First-principles data

Crystal	Space group	Case	Theory	Remark	Result
α-PbO2-structured TiO2 with 1 Ti replaced by B and 1 O replaced by F in a cell of 8 formula units	-	most stable arrangement identified, P1 cell fully relaxed at 0 GPa	r2SCAN+rVV10	not checked against measurements; the α-PbO2-type cell's phonons weren't tested	shortest lattice constant 4.581 Å; middle lattice constant 4.860 Å; longest lattice constant 5.490 Å; volume per formula unit 30.55 Å³; largest displacement from an ideal site 1.12 Å
amorphous HfO2 after F-for-OH substitution at 1.7 nm⁻², from an initial OH coverage of 6.7 nm⁻²	-	cell area 1.20 nm²	r2SCAN+rVV10	from a provisional projection; one patch of a glass that a learned potential made	mean ICOHP of the intact back bonds to O before the modification (surface Hf bonded to 1 F of the added atoms) -4.28 eV; mean ICOHP of the intact back bonds to O after the modification (surface Hf bonded to 1 F of the added atoms) -4.31 eV
Si(001)-(2×1):H with rebonded SB steps	-	reaction Si2H6(g) + H* → Si2H5* + H2(g) (exchange with a surface group; the molecule's Si atom gives one of its own H atoms to the leaving group, and takes the surface's) at a surface Si atom that is rebonded to a step, surface supercell of 4.73 nm²	transition-state theory on ωB97M-V//r2SCAN+rVV10	not checked against measurements	log10 of the rate constant of crossing the barrier in s⁻¹ (from the adsorbed state, 800 °C) 3.3; log10 of the rate constant of crossing the barrier in s⁻¹ (from the adsorbed state, 1000 °C) 5.0
clean (0001) surface of ruthenium	-	band of the up-and-down vibration of H bonded to three Ru (one mode per cell) at the reacting site after the step EtSH → SEt* + H* (EtSH dissociates at a bond to H), simulation cell of 1.0 nm²	DFT (PBEsol)	not checked against measurements; the product may have lower forms	infrared intensity (per cell, field normal to the surface) 0.4 km/mol
isolated neutral Zn–Cd diatomic system	-	most stable electronic state found, E = 0 for the dissociated atoms	scalar-relativistic PBE0	not checked against measurements	interaction energy (1.4 Å apart) 28.86 eV; interaction energy (1.5 Å apart) 19.14 eV; interaction energy (1.6 Å apart) 12.80 eV; interaction energy (1.8 Å apart) 5.865 eV; interaction energy (2 Å apart) 2.740 eV; interaction energy (2.2 Å apart) 1.278 eV
GaInO4Zn	P2/m, #10	interstitial H complexed with a vacant Ga site, Ga and Zn ordered in rows, charge -1, spin 1/2, about C1 symmetry, nucleus: H with 1 O at 0.98 Å, part of the defect, 2.71 Å from the atom with the most spin	hybrid DFT (HSE06)	this charge is never the stable one	isotropic ¹H hyperfine coupling a 0.10 MHz; axial ¹H hyperfine coupling b (A∥ = a + 2b) 2.97 MHz; net spin on the atom (in its Voronoi cell) -0.001 electrons
GaN	-	Mg replacing Ga, charge -1, atom: Ga with 4 N at 1.91 to 1.96 Å, 3.2 Å from the defect	PBEsol ΔSCF on r2SCAN geometries	such values missed their lab check, which had only other elements	core-level Ga 2p binding-energy shift (relative to the perfect crystal) -0.47 eV
clean (111) surface of copper	-	band of the N-H stretch of NH bonded to C and two Cu (one mode per cell) at the reacting site after the step aniline → NHPh* + H* (aniline dissociates at a bond to H), simulation cell of 0.9 nm²	DFT (PBEsol)	not checked against measurements; the product may have lower forms	infrared intensity (per cell, field normal to the surface) 0.3 km/mol
clean (110) surface of molybdenum	-	surface Mo atom (bonded to H and 10 Mo, and to C and Pt of the adsorbate; 0.1 Å above the adsorbate-free surface's top heavy atom) beside intact adsorbed Pt(MeCp)Me3, adsorbate coverage of 0.89 per nm²	r2SCAN on r2SCAN+rVV10 geometries	partly dissociated, with a bond stretched by over 18%	Bader charge of Mo (ground state) 0.25 e; Bader charge of Mo (with the core hole, counting its charge) -0.20 e
dangling orbital on nitrogen back-bonded to one Al and two Ga atoms close to where Al2O3 meets the Al0.25Ga0.75N(0001) surface	-	1.1 Å into the Al0.25Ga0.75N from interface 2, the N face, (000-1), of Al0.25Ga0.75N against Al2O3, total charge 0, reaction: N-H + H′2 → N-H′ + HH′	DFT (r2SCAN)	one path at one site in one model; only H's modes are counted; not checked against measurements	zero-point correction to the forward barrier (with hydrogen) -0.140 eV; zero-point correction to the forward barrier (with deuterium) -0.099 eV; zero-point correction to the reverse barrier (with hydrogen) -0.139 eV; zero-point correction to the reverse barrier (with deuterium) -0.099 eV; zero-point correction to the reaction energy (with hydrogen) 0.000 eV; zero-point correction to the reaction energy (with deuterium) 0.000 eV
β-N4Si3	P63/m, #176	interstitial O complexed with a vacant Si site, charge +3, spin 1/2, about C1 symmetry, nucleus: N with 1 N at 1.36 Å and 2 Si at 1.77 to 1.83 Å, 1.36 Å from the atom with the most spin	DD-PBE0 on HSE06 geometries	-	isotropic ¹⁴N hyperfine coupling a 3.05 MHz; axial ¹⁴N hyperfine coupling b (A∥ = a + 2b) 6.32 MHz; quadrupole coupling eQVzz/h of ¹⁴N 5.79 MHz; net spin on the atom (in its Voronoi cell) 0.107 electrons
the gas-phase dissociative ionization e⁻ + MoO2Cl(OH) → MoOCl(OH)⁺ + O + 2 e⁻	-	-	r2SCAN-D4//ωB97X-D3(BJ)	not checked against measurements	thermochemical threshold energy at 0 K 15.02 eV
amorphous In-Ga-Zn oxide (In:Ga:Zn = 4:2:3)	-	In atom (bonded to 6 O; 3.48 Å from the defect) at interstitial H (charge -1; as a hydroxyl; nearest metals Zn at 2.6 Å, In at 2.6 Å, In at 2.7 Å, Ga at 2.8 Å and Ga at 3.1 Å)	HSE06 on r2SCAN geometries	such values missed their lab check, which had only other elements; a learned potential made the glass; it may ionize in a larger cell; metals trap two of the electrons, and in HSE06 such forms are almost never as stable as charge +1	quadrupole coupling C_Q of ¹¹⁵In -301 MHz
V-doped polar orthorhombic (Pca2_1) Hf0.5Zr0.5O2 with V on 12.5% of the cation sites and compensating vacancies on 3.12% of the cation sites	-	0 GPa, Zr14Hf13V4O64 quasirandom supercell, single configuration, single domain, 1-axis on the long axis, 3-axis on the polarization vector as defined from cubic fluorite	DFT (r2SCAN)	not checked against measurements; the polar phase is strongly distorted	elastic constant C44 62 GPa; elastic constant C55 21 GPa; elastic constant C66 62 GPa
V_O–2H complex near the interface of a-HfO2 on a-InGa3Zn2O8	-	distance from interface 1 into the amorphous InGa3Zn2O8: 2.5 Å	hybrid DFT (HSE06)	one site in one model; this method missed its lab check	isotropic In-115 hyperfine coupling of the atom with the most spin (charge state +1) 6901.1 MHz
CH3CHC* → CH2CHC* + H* on the Al-terminated Al3Ti(110) surface	-	-	harmonic transition-state theory on rev-vdW-DF2	this method missed its lab check on barriers	log10 of the forward rate constant in s⁻¹ (200 °C) 0.9; log10 of the forward rate constant in s⁻¹ (300 °C) 3.0; log10 of the forward rate constant in s⁻¹ (400 °C) 4.6; log10 of the backward rate constant in s⁻¹ (300 °C, per site at unit coverages) 5.1
oxygen vacancy (V_O) in amorphous indium gallium zinc oxide with In:Ga:Zn = 1:4:1	-	-	HISS	a learned potential made the glass; not checked against measurements; in r2SCAN it would probably ionise first at most sites; a larger cell would probably lower r2SCAN's barrier at most sites	standard deviation over sites of the lowest single-hop barrier (charge 0, the vacancy moves) 0.76 eV
rearranged, fluorinated (10-10) surface of wurtzite ZnO with fluorine on it, after adsorbing 4.5 molecules of HF per square nanometer	-	removal of one surface atom as H2O(g), cell area 1.34 nm²	r2SCAN+rVV10	not checked against measurements; a rebuilt layer, which a real surface needn't reach; an upper bound	removal energy (at the easiest site found, with any ligands taken from the surface) 1.54 eV
In-Zn-O in the amorphous phase (In:Zn at. ratio 1:3)	-	O atom (neighbours Zn at 1.86 Å (which has 4 O), Zn at 1.88 Å (3 O), Zn at 1.94 Å (4 O); 3.07 Å from the defect) at an O vacancy (charge +1; the missing O was bonded to 4 Zn; nearest metals Zn at 1.7 Å, Zn at 2.0 Å, Zn at 2.4 Å, Zn at 2.5 Å and Zn at 3.4 Å)	DFT (r2SCAN)	a learned potential made the glass; this form is never the stable one in HSE06	net s spin on the atom (in its PAW sphere) 0.005 electrons; net p spin on the atom (in its PAW sphere) 0.058 electrons
dried amorphous SiO2, with strained, exposed Si and 1.4 free OH per nm²	-	Cl atom (in CH3AlCl; bonded to Al; accepting an H bond from O) of reacted AlMe2Cl (split into CH3AlCl (on O) and CH3 (on Si)), coverage 0.69 per nm²	HSE06 ΔSCF on r2SCAN+rVV10 geometries	not checked against measurements; one small patch, and a learned potential made the glass; the surface is metastable, as it has a lower form; other products may be lower	core-level Cl 2p3/2 binding-energy shift (relative to Cl bonded to Al in gaseous AlMe2Cl) 0.26 eV
hydroxylated α-Al2O3(0001), with 15.3 bridging OH per nm², after adsorbing 0.7 HF per nm²	-	1.37 nm² cell	r2SCAN+rVV10	a rebuilt layer, which a real surface needn't reach	number of broken back bonds in the cell 2
Si3N4/GaN(1-100)	-	N atom (bonded to 1 Si at 1.80 Å and 3 Ga at 1.95 to 1.99 Å; 0.7 Å into the GaN from the interface) in a stack	HSE06 ΔSCF	atoms' shifts narrowly missed their lab check; one small model of the interface	core-level N 1s binding-energy shift (relative to the mean line inside the GaN) 0.41 eV
AlRu	Pm-3m, #221	vacancy-mediated Ru self-diffusion jump, jump vector (1, 0, 0) in fractional coordinates, jump length 2.98 Å	RPBE	not checked against measurements	energy barrier 1.94 eV
clean GaN(10-10)	-	reaction Be (adatom) + Ga (top layer) → Be (top layer) + Ga (adatom) (an adatom's exchange into the top layer), 1.32 nm² cell	r2SCAN+rVV10	-	Bader charge of the reacting Be atom at the transition state 1.61 e; Bader charge of the reacting Ga atom at the transition state 0.42 e